First-principles data

the gas-phase ligand exchange Ir(acac)(cod) + SiH(CH3)3 → IrH(cod) + Si(CH3)3(OC(CH3)(CHC(CH3)(O))), acac: acetylacetonate, cod: 1,5-cyclooctadiene | PBE0-D3(BJ)//ωB97X-D3(BJ) (remark: not checked against measurements; one step's saddle wasn't found in DFT) | transition-state enthalpy at 298 K (relative to the separated reactants, singlet path, step 2 of 2) 96.8 kJ/mol
the gas-phase ligand exchange Cu(acac)2 + Al(C2H5)3 → Cu(C2H5)(acac) + Al(C2H5)2(acac), acac: acetylacetonate | ωB97M-V//ωB97X-D3(BJ) (remark: not checked against measurements; a far lower saddle may exist) | transition-state enthalpy at 298 K (relative to the separated reactants, doublet path, step 1 of 2) -24.9 kJ/mol
O-transfer channel of the gas-phase IrH(PF3)3 + N2O reaction leading to IrH(O)(PF3)3 + N2 | ωB97M-V//ωB97X-D3(BJ) (remark: this method missed its lab check on activation energies; strong spin-orbit coupling is left out; a far lower saddle may exist) | transition-state enthalpy at 298 K (relative to the separated reactants, triplet path, step 2 of 2) 158.2 kJ/mol
gas-phase silylation Ir(cod)Cp + SiH4 → Ir(SiH3)(cod) + CpH, cod: 1,5-cyclooctadiene | r2SCAN-D4//ωB97X-D3(BJ) (remark: not checked against measurements; a lower saddle may exist) | transition-state enthalpy at 298 K (relative to the separated reactants, singlet path, step 2 of 2) 102.7 kJ/mol
gas-phase formation of IrH(CO)3 and SiCl(CH3)3 from IrCl(CO)3 and SiH(CH3)3 via ligand exchange | r2SCAN-D4//ωB97X-D3(BJ) (remark: not checked against measurements) | transition-state enthalpy at 298 K (relative to the separated reactants, singlet path, step 2 of 2) 24.5 kJ/mol
the gas-phase ligand exchange MoOF4 + BCl3 → MoOClF3 + BCl2F | r2SCAN-D4//ωB97X-D3(BJ) (remark: not checked against measurements) | transition-state enthalpy at 298 K (relative to the separated reactants, singlet path, step 2 of 2) 8.9 kJ/mol
gas-phase formation of ReHF5 and Al(CH3)2F from ReF6 and AlH(CH3)2 via ligand exchange | r2SCAN-D4//ωB97X-D3(BJ) (remark: not checked against measurements; strong spin-orbit coupling is left out) | transition-state enthalpy at 298 K (relative to the separated reactants, doublet path, step 2 of 2) -123.9 kJ/mol
gas-phase reaction Ir(acac)(CO)2 + AlH(CH3)2 → IrH(CO)2 + Al(acac)(CH3)2, acac: acetylacetonate | r2SCAN-D4//ωB97X-D3(BJ) (remark: not checked against measurements; a lower saddle may exist) | transition-state enthalpy at 298 K (relative to the separated reactants, singlet path, step 1 of 2) -59.8 kJ/mol